Calculated properties

With vdW-DF2, we obtain for thiophene adsorbed on Co(0001), with a full layer of H in fcc hollows (coverage 1.19 per nm², reacted: C4H6S (with H2 from the surface, on Co)) (remark: not checked against measurements; other products may be lower) an adsorption energy of the reacted state relative to the gas-phase molecule (negative if exothermic) of -0.63 eV.
With HSE06 on r2SCAN geometries, we obtain for a Ga atom (neighbours O at 1.85, 1.89, 1.92 and 2.24 Å; H at 1.65 Å; nearest metal Ga at 2.88 Å; 1.65 Å from the defect) at an O vacancy holding one H (charge 0; as H on metal; the missing O was bonded to 3 Ga; nearest metals Ga at 1.7 Å, Ga at 1.7 Å, Ga at 2.0 Å, Ga at 3.3 Å and Zn at 3.4 Å) in non-crystalline Ga-Zn oxide of metal composition Ga:Zn = 2:1 (remark: not checked against measurements; a learned potential made the glass; this method's Ga and In couplings were 30 to 70% too small in two measured radicals; the isotropic part lacks core polarization; this form is never the stable one in HSE06) a ⁶⁹Ga isotropic hyperfine coupling constant of 428 MHz, a smallest-magnitude principal value of the ⁶⁹Ga hyperfine tensor of 408 MHz, an intermediate-magnitude ⁶⁹Ga A-tensor principal component of 411 MHz and a largest-magnitude ⁶⁹Ga A-tensor principal component of 465 MHz.
With r2SCAN+rVV10, we obtain for perovskite SrTiO3 with 4 Ba for Sr in 8 formula units (one quasi-random cell, (001) film clamped to the lattice of SrVO3, space group P42mc, pseudocubic axes a ≤ b) (remark: this method missed its lab check; for one orientation of the dopants; the cell is polar, so this may be a frozen ferroelectric's response; r2SCAN+rVV10 missed a lab check of how strain shifts anatase's soft mode; omits the quantum motion that keeps real SrTiO3 non-polar) an a-axis soft-mode frequency of 182 cm-1, a soft phonon frequency for polarization along b of 182 cm-1, a soft TO mode frequency for E ∥ c of 171 cm-1, a proportion of the ionic dielectric response along a arising from the soft phonon of 0.12, a b-axis soft-mode contribution normalized to the b-axis ionic dielectric constant of 0.12 and a relative contribution of the soft mode to the lattice dielectric constant along c of 0.46.
With DD-RSH-CAM, we obtain for Mg in an interstitial position (Mgᵢ) in cubic scandium oxide (space group #206) a distance between Mg and its nearest neighbor O in the +2 charge state of 2.05 Å, a distance between Mg and its nearest neighbor O in the +1 charge state of 2.04 Å and a distance between Mg and its nearest neighbor O in the 0 charge state of 2.03 Å.
With LAK on r2SCAN geometries, we obtain for the threading screw (c-type) dislocation in InN (space group P63mc) (Burgers vector [0001], line along [0001], core structure: double 6 ring, with its middle columns unbonded, dipole array with cores 21 Å apart) (remark: the same calculation in r2SCAN missed its lab check; the cell has little or no gap, so it may not be converged) an excess core energy per unit length over the most stable r2SCAN core structure of 0.414 eV/Å.
Calculations on a SiHCl₃ surface species on C54-TiSi₂(131) with Si and Ti in the outermost layer (axis lengths a < b < c) with detailed balance with unit sticking on r2SCAN+rVV10//rev-vdW-DF2 (remark: the same calculation in rev-vdW-DF2 missed its lab check on binding energies) yield a log10(k_d/s⁻¹) for desorption at 200 °C of 6.3, a log10(k_d/s⁻¹) for desorption at 300 °C of 8.0 and a log10(k_d/s⁻¹) for desorption at 400 °C of 9.1.
Calculations on the gas-phase reaction Fe(acnac)3 → Fe(acnac)2 + acnac (acnac: 4-methylamino-3-penten-2-onato) with a collision-limit estimate on ωB97M-V//PBE0-D3(BJ) (remark: not checked against measurements; the functionals disagree widely; a ground state's spin is unsure) yield a log₁₀ of the upper-bound high-pressure-limit rate coefficient in s⁻¹ at 200 °C of 3.4, a log₁₀ of the upper-bound high-pressure-limit rate coefficient in s⁻¹ at 300 °C of 6.9 and a log₁₀ of the upper-bound high-pressure-limit rate coefficient in s⁻¹ at 400 °C of 9.4.
Calculations on VCl4 adsorbed on hydroxylated α-Al2O3(0001), with 15.3 bridging OH per nm² (coverage 0.73 per nm², intact) with HSE06-D3//r2SCAN+rVV10 (remark: not checked against measurements; a bond of the surface opens) yield an E_ad (negative values indicate attraction to the surface) of -2.07 eV.
With ωB97M-V//ωB97X-D3(BJ), we obtain for the gas-phase electron-impact dissociative ionization e + SnCl₂(OH)₂ → SnCl(OH)₂⁺ + Cl + 2e (remark: not checked against measurements) a minimum energy thermochemically required for the reaction at 0 K of 11.95 eV.
With DFT-LDA, we obtain for vacancy-compensated Ga-doped Pca2₁ Hf₀.₅Zr₀.₅O₂, Ga on 6.25% of cation sites and vacancies on 1.56% of O sites ((111)-oriented film, ε = -1% (biaxial), one Hf₁₅Zr₁₅Ga₂O₆₃ special quasirandom structure, monodomain, x1 along the long cell axis, x3 along P referenced to fluorite) (remark: not checked against measurements) an e33 of -1.71 C/m², an e31 of -0.88 C/m², an e32 of -1.62 C/m², an e15 of -0.14 C/m² and an e24 of 0.97 C/m².
Calculations on Ge on In's site beside a vacancy of Se in free-standing monolayer InSe with hybrid DFT (HSE06) (remark: such sites, shapes and spins missed their lab check) yield a N_↑ − N_↓ (q = 0) of 1 μ_B, a shortest Ge–Se interatomic distance at charge 0 of 2.50 Å, a Bader charge of the Ge atom in charge state 0 of 0.32 e, a N_↑ − N_↓ (q = -1) of 0.0 μ_B, a shortest Ge–Se interatomic distance at charge -1 of 2.52 Å and a Bader charge of the Ge atom in charge state -1 of 0.35 e.
Calculations on the electron-induced loss of a singly charged chlorine cation from gas-phase CoCl₂(C₂H₄) leaving neutral CoCl(C₂H₄) and 2 free electrons with r2SCAN-D4//ωB97X-D3(BJ) (remark: not checked against measurements) yield a minimum energy thermochemically required for the reaction at 0 K of 15.86 eV.